Calculated properties

Formula	System	Theory	Shortest Cu–Ge separation, defect charge +1 [Å]
alpha-germanium telluride	Cu interstitial	r2SCAN+rVV10	2.39